Calculated properties

crystal; space group; functional; result; experiment
tetragonal MgNiBN; P4/nmm; DFT (PBE); "density 4.39 g/cm³; energy above competing phases 104 meV/atom; cohesive energy 5.07 eV/atom; states at Fermi level 0.14 per eV per atom"; -
LiRhB; Fddd; r2SCAN meta-GGA; "density 5.51 g/cm³; energy above competing phases 191 meV/atom; cohesive energy 4.73 eV/atom; states at Fermi level 0.28 per eV per atom"; -
cubic HfRh; Pm-3m; r2SCAN meta-GGA; "density 13.56 g/cm³; cohesive energy 6.78 eV/atom; states at Fermi level 0.864 per eV per atom"; -
tetragonal CsMgBi; P4/nmm; DFT (PBE); "density 5.09 g/cm³; cohesive energy 2.07 eV/atom"; -
Si2H(OH); Cm; DFT (PBE); "density 1.43 g/cm³; energy above competing phases 273 meV/atom; cohesive energy 3.92 eV/atom"; Si2H(OH) (phase not stated): density = 1.32 g/cm³ (293 K)
monoclinic ordered CoSe0.5S1.5; Pm; r2SCAN meta-GGA; "density 5.35 g/cm³; energy above competing phases 25 meV/atom; cohesive energy 3.88 eV/atom; states at Fermi level 0.31 per eV per atom"; -
hexagonal BaCdSi; P-6m2; r2SCAN meta-GGA; "density 5.13 g/cm³; cohesive energy 3.01 eV/atom; states at Fermi level 0.27 per eV per atom"; -
tetragonal Co2NiB; I-4; r2SCAN meta-GGA; "density 8.44 g/cm³; cohesive energy 5.20 eV/atom; states at Fermi level 0.631 per eV per atom"; -
monoclinic BiCdO2Br; C2/m; r2SCAN meta-GGA; "density 7.13 g/cm³; cohesive energy 3.31 eV/atom"; -
orthorhombic CuIrS3; Cmc2_1; r2SCAN meta-GGA; "density 7.24 g/cm³; energy above competing phases -40 meV/atom; cohesive energy 4.45 eV/atom"; -
trigonal Mg(BF4)2; P-3m1; r2SCAN+rVV10; "density 2.68 g/cm³; energy above competing phases -45 meV/atom; cohesive energy 5.27 eV/atom"; -
CsHSe; R3m; r2SCAN+rVV10; "density 3.68 g/cm³; energy above competing phases 39 meV/atom; cohesive energy 2.79 eV/atom"; -
tetragonal CaLuAlO4; P4/nmm; r2SCAN meta-GGA; "density 6.28 g/cm³; energy above competing phases 69 meV/atom; cohesive energy 6.49 eV/atom"; -
tetragonal Ti5CuSb2; I4/mcm; DFT (PBE); "density 6.46 g/cm³; energy above competing phases 0 meV/atom; cohesive energy 4.81 eV/atom; states at Fermi level 1.10 per eV per atom"; -
orthorhombic Ba4SnTeS4; Pmn2_1; r2SCAN meta-GGA; "density 4.63 g/cm³; cohesive energy 4.53 eV/atom"; -
monoclinic TiSnF8; C2; r2SCAN+rVV10; "density 4.04 g/cm³; energy above competing phases 55 meV/atom; cohesive energy 4.65 eV/atom"; -
Rb2UO4; I4/mmm; r2SCAN meta-GGA; "density 5.92 g/cm³; energy above competing phases -90 meV/atom; cohesive energy 5.46 eV/atom"; -
rock salt TlI; -; r2SCAN meta-GGA; "density 6.28 g/cm³; energy above competing phases -161 meV/atom; cohesive energy 2.43 eV/atom"; "TlI (Cmcm): cohesive energy = 2.1 eV per atom; TlI (phase not stated): density = 7.1 g/cm³ (one of two forms listed, form not named)"
orthorhombic K2Ni3F9; Cmmm; r2SCAN+U; "density 3.89 g/cm³; energy above competing phases 48 meV/atom; states at Fermi level 0.14 per eV per atom"; -
Sr2CrReO6; I4/m; r2SCAN+U; "density 7.09 g/cm³; states at Fermi level 0.27 per eV per atom"; -
monoclinic NaBaUTe3; C2/m; DFT (PBE); "density 5.89 g/cm³; energy above competing phases 52 meV/atom; cohesive energy 3.82 eV/atom; states at Fermi level 0.18 per eV per atom"; -
orthorhombic VF4; Cmce; r2SCAN+U+rVV10; "density 3.54 g/cm³; energy above competing phases -36 meV/atom"; VF4 (P21/m): density = 3.15 g/cm³
tetragonal La2V3O9; P4/mmm; r2SCAN meta-GGA; "density 5.69 g/cm³; energy above competing phases 77 meV/atom; cohesive energy 6.48 eV/atom; states at Fermi level 0.26 per eV per atom"; -
Na2Fe(SO4)2; P-1; r2SCAN meta-GGA; "density 2.82 g/cm³; energy above competing phases 43 meV/atom; cohesive energy 4.45 eV/atom"; -
monoclinic LuPaPt2; P2_1/m; r2SCAN meta-GGA; "density 15.37 g/cm³; energy above competing phases 25 meV/atom; cohesive energy 6.73 eV/atom; states at Fermi level 0.90 per eV per atom"; -
cubic Sr4V3TcO12; Im-3m; r2SCAN+U; "density 5.67 g/cm³; energy above competing phases 22 meV/atom"; -
monoclinic FePdSb4; P2/m; r2SCAN meta-GGA; "density 8.15 g/cm³; energy above competing phases 35 meV/atom; cohesive energy 3.30 eV/atom; states at Fermi level 0.22 per eV per atom"; -
orthorhombic ZrTi3Be3Si3; Amm2; r2SCAN meta-GGA; "density 4.20 g/cm³; energy above competing phases 34 meV/atom; cohesive energy 5.15 eV/atom; states at Fermi level 0.44 per eV per atom"; -
orthorhombic LiMnSiO4; Cmcm; r2SCAN+U; "density 3.75 g/cm³; energy above competing phases 40 meV/atom"; -
B2 KCl; Pm-3m; r2SCAN meta-GGA; "density 2.31 g/cm³; cohesive energy 3.26 eV/atom"; KCl (Fm-3m): density = 1.99 g/cm³ (300 K), cohesive energy = 154.6 kcal/mol
cubic Ce3Ga; Pm-3m; r2SCAN meta-GGA; "density 7.84 g/cm³; cohesive energy 4.02 eV/atom; states at Fermi level 1.59 per eV per atom"; -
layered double perovskite Cs4Bi2CdCl12; -; r2SCAN+rVV10; "density 4.08 g/cm³; energy above competing phases -1 meV/atom; cohesive energy 3.15 eV/atom"; -